According to DFT (r2SCAN), ThInSnSb in P21/m has a net spin moment of 0.00 μB/atom.
According to DFT (r2SCAN), LiUN₂ in I4₁/amd has a net spin moment of 0.00 μB/atom.
According to DFT (r2SCAN), Ti2NbZnB4 in P-6m2 has a net spin moment of 0.00 μB/atom.
At the DFT (r2SCAN) level, rock salt magnesium telluride shows a net spin moment of 0.00 μB/atom.
At the DFT (r2SCAN) level, Y₃CH in C2/m (remark: the magnetic order is undecided) shows a net spin moment of 0.25 μB/atom.
According to r2SCAN+rVV10, β-beryllium nitride has a net spin moment of 0.00 μB/atom.
At the HSE06+D3 level, SOF₂ (thionyl fluoride) in Pmn2₁ shows a net spin moment of 0.00 μB/atom.
According to DFT (r2SCAN), SrC₆Br in P6̄m2 has a net spin moment of 0.00 μB/atom.